{"compound": "hexagonal Os", "space_group": "P63/mmc, #194", "system": "vacancy-mediated platinum diffusion, on the Os sublattice, in a pair with one Os vacancy", "method": "r²SCAN", "remark": "this method missed its lab check on differences between solutes", "activation energy for diffusion including vacancy formation, thermal equilibrium vacancies [eV]": 6.09, "activation energy of diffusion at a fixed vacancy concentration [eV]": 2.82}
{"compound": "ZnO (P63mc) with Mn on 1.39% of the Zn sites (5.9×10²⁰ cm⁻³)", "system": "periodic array of neutral dopants, at the undoped r2SCAN lattice", "method": "r²SCAN", "remark": "not checked against measurements", "average linear lattice strain if the cell were allowed to relax [%]": 0.051, "lattice strain parallel to c on releasing the cell constraint [%]": 0.050, "stress-free strain perpendicular to c [%]": 0.052, "Δa/a per unit doping concentration [Å3]": 0.87, "calculated band gap change due to dopant-induced lattice strain alone [eV]": -0.002}
{"compound": "rutile SnO2", "space_group": "P42/mnm", "system": "In on Sn's site, charge +1, spin 1, about C2v symmetry, nucleus: Sn with 6 O at 2.04 to 2.07 Å, 4.76 Å from the atom with the most spin, mean of 2 alike", "method": "HSE", "remark": "the isotropic part lacks core polarization", "principal ¹¹⁹Sn hyperfine coupling constant of smallest magnitude [MHz]": 5.11, "intermediate-magnitude principal component of the tin-119 hyperfine interaction [MHz]": 5.24, "A(¹¹⁹Sn) principal value (largest in magnitude) [MHz]": 5.56}
{"compound": "H_i near the a-SiO2/1L-MoS2 interface", "system": "0.4 Å from interface 2 on the monolayer MoS2 side, q = +1: bonded to 1 O, q = -1: bonded to 1 S", "method": "HSE06+D3(BJ)", "remark": "one site in one model; includes a wider rearrangement of the stack; this method missed its lab check", "Hubbard U of the defect level, U_eff, with q = 0 as the middle charge state [eV]": -0.08}
{"compound": "orthorhombic TiSi2", "space_group": "Fddd, #70", "system": "vacancy-mediated beryllium diffusion, Si-site substitutional–vacancy pair, vacancy also on the Si site, a shortest and c longest axis", "method": "r²SCAN", "QB(Be, TS) from Bader charge analysis [e]": 0.83, "Be magnetic moment at the saddle point [μB]": 0, "relaxation volume at the saddle point [Å3]": 0.3, "minimum Be-Ti distance at the transition state [angstrom]": 2.48, "minimum Be-Si distance at the transition state [angstrom]": 2.50}
{"compound": "Pbcn-Hf0.5Zr0.5O2 containing 6.25 at.% Al (cation basis) and 3.12 at.% H (anion basis)", "system": "stress-free, Hf15Zr15Al2O62H2 SQS supercell, one configuration", "method": "r2SCAN+rVV10", "effective coordination of Al atoms": 5.2, "average bond length of Al [angstrom]": 1.899, "effective coordination of Hf atoms": 5.8, "average bond length of Hf [angstrom]": 2.076, "effective coordination of Zr atoms": 5.7, "average bond length of Zr [angstrom]": 2.094}
{"compound": "gas-phase dissociation MgPh2⁺ → MgPh + Ph⁺", "method": "ωB97M-V//ωB97X-D3(BJ)", "remark": "not checked against measurements", "dissociation energy at 0 K [eV]": 3.39}
{"compound": "diamond (C)", "system": "H_i-Be_C pair, ground-state configuration in each charge state", "method": "r²SCAN", "lowest of the three principal elastic dipole components, charge -1, Fermi level pinned to the VBM (positive = lattice dilation) [eV]": 11.4, "median eigenvalue of Pij for q = -1 and EF = Ev (positive = lattice expansion) [eV]": 18.2, "largest elastic dipole eigenvalue at charge -1, Fermi energy at the valence-band maximum (positive if the lattice expands) [eV]": 20.5}
{"compound": "4H-SiC", "system": "Ti_Si-Si_C pair, 4H polytype, charge -1, spin 1/2, on the quasi-cubic site of C and the quasi-cubic site of Si, about Cs symmetry, nucleus: C with 4 Si at 1.87 to 1.89 Å, 3.99 Å from the atom with the most spin, mean of 2 alike", "method": "r2SCAN on HSE06 geometries", "remark": "a mean over unlike nuclei or directions; in a test radical the isotropic part was over 25% off the all-electron value", "isotropic ¹³C hyperfine coupling constant [MHz]": 28.8, "axial component b of the carbon-13 hyperfine tensor (A∥ = a + 2b) [MHz]": 1.05}
{"compound": "the reactant complex of the gas-phase oxidative addition Mo(CH2CHCHCH2)2 + SiH2Cl2 → Mo(CH2CHCHCH2)2(SiH2Cl)Cl", "system": "triplet", "method": "r2SCAN-D4//ωB97X-D3(BJ)", "remark": "not checked against measurements", "H − H(separated reactants) at 298 K [kJ mol⁻¹]": -18.9}
{"compound": "exchange reaction MoO2I2(g) + BCl3(g) → MoO2ClI(g) + BCl2I(g)", "method": "PW6B95-D3(BJ)//ωB97X-D3(BJ)", "remark": "not checked against measurements; a lower saddle may exist", "singlet TS enthalpy at 298 K with respect to the isolated reactants (step 2 of 2) [kJ mol⁻¹]": 60.5}
{"compound": "dissociation of adsorbed Ir(CH2CHCH2)3 into adsorbed Ir(CH2CHCH2)2(CH2CHCH) and H on CO-precovered Ir(111) (5.6 CO per nm²)", "system": "cell cross-section 1.61 nm^2", "method": "RPBE//rev-vdW-DF2", "remark": "the barrier may be too high, as the path starts above the reactants' lowest state; the reactant is unbound in this method, so this means little", "intrinsic activation energy of the surface step, from the adsorbed reactant [eV]": 1.11}
{"compound": "wurtzite AlN", "space_group": "P63mc, #186", "system": "Mg_Al-Be_Al pair, ground-state configuration in each charge state", "method": "DD-r2SCAN", "remark": "the pair may not be bound; not checked against measurements", "lowest of the three principal elastic dipole components, charge -2, Fermi level pinned to the VBM (positive = lattice dilation) [eV]": -10.9, "median eigenvalue of Pij for q = -2 and EF = Ev (positive = lattice expansion) [eV]": 10.2, "largest elastic dipole eigenvalue at charge -2, Fermi energy at the valence-band maximum (positive if the lattice expands) [eV]": 10.7}
{"compound": "elementary step CH2CHCHCH* + O* → CH2CHCCH* + OH* on Rh(100)", "method": "rev-vdW-DF2", "remark": "this method missed its lab check", "transition-state energy relative to the separately adsorbed reactants [eV]": 1.26}
{"compound": "V_Ge close to the interface between pseudomorphic Ge and Si(001)", "system": "0.7 Å into the Ge from interface 1, at a site bonded to 2 Ge + 2 Si", "method": "HSE", "remark": "one site in one model; this method missed its lab check", "Et − Ev (0/-1), Ge [eV]": 0.01, "(0/-1) charge transition level below the CBM of Ge [eV]": 0.44, "Et − Ev (0/-1), Si [eV]": 0.97, "(0/-1) charge transition level below the CBM of Si [eV]": 0.16, "Et − Ev (-1/-2), Ge [eV]": 0.21, "(-1/-2) charge transition level below the CBM of Ge [eV]": 0.24}
{"compound": "zinc-blende GaP", "system": "Mo_i", "method": "DD-RSH-CAM", "remark": "a lower state may be missing; a charge may not be stable; this method missed its lab check", "upper limit of the stable charge-state range [e]": 3}
{"compound": "Pd monovacancy on the Si termination of MnP-type PdSi(100)", "system": "ideal, unreconstructed surface", "method": "RPBE + transition-state theory with r2SCAN vibrations", "remark": "the same calculation in r2SCAN missed its lab check on pure metals' adatoms; its lowest form is Si vacancy plus Si on Pd's site; another, rearranged cut of this plane is lower; this ideal face wouldn't be stable in equilibrium", "log₁₀(D⊥ / cm² s⁻¹) of the defect at 300 °C, perpendicular to [010]": -11.9}
{"compound": "In2O3 in the amorphous state", "system": "In atom (bonded to 6 O; 3.55 Å from the defect) at an O vacancy with one H 3.8 Å away (charge -1; as H on metal; the missing O was bonded to 3 In; the metals nearest to the vacant site are In at 1.8 Å, In at 1.9 Å, In at 2.2 Å, In at 3.5 Å and In at 3.5 Å)", "method": "HSE06 on r2SCAN geometries", "remark": "such values missed their lab check, which had only other elements; a learned potential made the glass; it may ionize in a larger cell; metals trap two of the electrons, and in HSE06 such forms are almost never as stable as charge +1", "¹¹⁵In quadrupolar coupling constant C_Q [MHz]": 211}
{"compound": "monoclinic HfO2", "system": "La_Hf-F_O pair, charge +1, spin 1/2, on the O site with 3 Hf at a mean 2.08 Å, about C1 symmetry, nucleus: O with 1 O at 2.09 Å and 4 Hf at 2.21 to 2.46 Å, 2.09 Å from the atom with the most spin", "method": "HSE", "¹⁷O A-tensor eigenvalue of smallest magnitude [MHz]": 0.37, "¹⁷O A-tensor eigenvalue of intermediate magnitude [MHz]": -0.60, "largest-magnitude principal value of the ¹⁷O hyperfine tensor [MHz]": -221, "core correction A1c to the ¹⁷O Fermi-contact hyperfine coupling [MHz]": 63.2}
{"compound": "dissociation of adsorbed N2H4 into 2 adsorbed NH2 on Mo(110) with 2.9 preadsorbed (CH3)3CN per nm²", "system": "cell cross-section 1.75 nm^2", "method": "rev-vdW-DF2", "remark": "this method missed its lab check on clean surfaces' barriers", "intrinsic activation energy of the surface step, from the adsorbed reactant [eV]": 0.33, "reverse activation barrier from the separately adsorbed products [eV]": 3.19}
{"compound": "V_O near the a-La2O3/a-SiO2 interface", "system": "depth 2.2 Å in a-La2O3 from interface 2, site with 4 La bonds, Fermi level at the a-La2O3 valence-band maximum, referenced to O2 molecules", "method": "r²SCAN", "remark": "one site in one model; not checked against measurements", "E_form(q = 0) [eV]": 6.53}
{"compound": "dissociation of adsorbed Si3H8 into adsorbed SiH3SiH2 and SiH3 on the Si-terminated (112) surface of tetragonal WSi2 carrying 4.8 CH3 per nm²", "system": "cell cross-section 1.24 nm^2", "method": "optB88-vdW//rev-vdW-DF2", "remark": "the same calculation in rev-vdW-DF2 missed its lab check on clean surfaces' barriers; the layer rearranges into a higher form than its reference, and a lower one may exist; the barrier may be too high, as the path starts above the reactants' lowest state; DFT didn't follow the whole path", "reverse activation barrier from the separately adsorbed products [eV]": 1.10}
{"compound": "HfZrO4", "space_group": "Pc", "system": "Ga on Hf's site next to W on Hf's site, an ordered alloy, in its lowest form at each charge", "method": "r²SCAN", "remark": "not checked against measurements", "(+/0) charge transition level above the VBM [eV]": 2.71, "∂(ε(+1/0) − E_VBM)/∂P [meV/GPa]": 4, "pressure derivative of the (+1/0) level depth below the conduction-band minimum [meV/GPa]": 9}
{"compound": "Si–Si bond rupture in aqueous medium with F⁻ as the etching species (silicon represented by the cluster Si(SiH3)(OH)2–SiH3)", "system": "no additional explicit waters, 1 M etchant, associative pathway", "method": "B3LYP-D4/C-PCM", "remark": "this method missed its lab check; with so few waters the barrier may be far off", "increase in Gibbs energy at 25 °C across the pair of points setting the barrier in ωB97M-V [kJ mol⁻¹]": 32.1}